Simulation summary

[r2SCAN] InGaZnO4 in the amorphous phase, O atom (bonded to 1 In, 1 Ga and 2 Zn; 2.65 Å from the defect) at an O vacancy (charge 0; the missing O was bonded to 1 In, 1 Ga and 2 Zn; nearest metals In at 1.7 Å, Ga at 1.7 Å, Zn at 2.4 Å, Zn at 2.8 Å and In at 3.6 Å) (remark: not checked against measurements; a learned potential made the glass; with the core hole its sign may differ): O 1s XPS binding energy shift (initial-state approximation) referenced to the mean of all O sites in the defect-free film = 0.39 eV, initial-state O 1s core-level binding energy shift relative to the same atom in the defect-free structure = 0.04 eV